Simulation summary

formula; space group; system; method; remark; result
orthorhombic GaHfGe; Cmcm; -; r2SCAN; -; bulk modulus B 118 GPa
monoclinic PdCuRbSe₅; P2₁/m; -; r2SCAN; -; "lattice thermal conductivity along the a axis at 300 K from the Boltzmann transport equation with r2SCAN 1.11 W m⁻¹ K⁻¹; κ_lat,b (300 K, BTE, r2SCAN) 1.31 W m⁻¹ K⁻¹; c-axis κ_lat at 300 K from first-principles Boltzmann transport (r²SCAN) 0.56 W m⁻¹ K⁻¹; Λ50 at 300 K (phonon BTE, r2SCAN) 17.4 nm; lattice contribution to the thermal conductivity at 300 K (directional average, single isotope per element, r2SCAN + BTE) 0.99 W m⁻¹ K⁻¹; four-phonon (4ph) share of scattering among the phonons responsible for heat transport at 300 K from the Peierls–Boltzmann equation in r2SCAN 11.4 %"
monoclinic La₂MgTiO₆ (lanthanum magnesium titanate); P2₁/c; -; HSE06 with independent particles; -; "Abbe number from the HSE06 band structure 35.3; electronic dielectric constant ε∞ (HSE06, IPA) 4.28; HSE06 absorption coefficient at 193 nm 45.88 per μm"
trigonal KCdZn₂B₂O₆F (0001) surface; P-31c; -; r2SCAN+rVV10; -; E_surf 0.51 J/m²
tetragonal Bi₂YO₄I; P4/mmm; -; r2SCAN+rVV10; -; net magnetization 0.00 μ_B/atom
α-manganese molybdate; C2/m; temperature: 300; Boltzmann equation in PET-OMat, on a structure that the potential relaxed and DFT didn't; without scattering by spins; "phononic thermal conductivity κph parallel to the crystallographic b axis at 300 K from the BTE with a machine learning potential (MLP) 1.28 W m⁻¹ K⁻¹; c-axis lattice thermal conductivity at 300 K from the Boltzmann transport equation with a machine-learned potential 1.34 W m⁻¹ K⁻¹"
rhombohedral GaSc₃S₆; R3; -; r2SCAN; -; r2SCAN-BTE phonon thermal conductivity at 300 K, maximised over all directions 1.57 W m⁻¹ K⁻¹
monoclinic HfSe₃ (hafnium triselenide); P2₁/m; -; HSE06+D3; -; cell volume per atom 22.3 Å^3/atom
hexagonal Sc₂CSb (20-23) surface; P6₃/mmc; -; r2SCAN; -; E_surf 1.25 J/m²
monoclinic MoTlF₄ (100) surface; C2/c; -; r2SCAN+U; -; E_surf 0.26 J/m²
MgPdTe; F-43m; -; r2SCAN+rVV10; -; bulk modulus B 87 GPa
orthorhombic InYN₂; Pnma; -; HSE06; -; enthalpy of formation -0.76 eV/atom
orthorhombic Ni₆WV; Pmm2; -; r2SCAN; -; bulk modulus B 254 GPa
monoclinic AsSeS; C2/m; -; HSE06; -; theoretical Eg^dir 1.05 eV
tetragonal La₂SrSe₄ (211) surface; I-42d; -; r2SCAN; -; E_surf 0.66 J/m²
rhombohedral Sb₈Te₃; R-3m; -; r2SCAN, intrinsic part, bands filled at 300 K; -; "spin Hall conductivity σSH from the r2SCAN meta-GGA 389 ħ/e S/cm; r2SCAN spin Hall conductivity with spin polarization parallel to the spin current 216 ħ/e S/cm"